Computed values

| compound | symmetry | case | functional | electronic density of states near the Fermi level (within about 0.4 eV) [states/eV per atom] |
|---|---|---|---|---|
| ZrSnS2Te2 | No. 156 | substitutional tantalum on the zirconium site (TaZr), 1 in 4 | DFT (PBEsol) | 0.405 |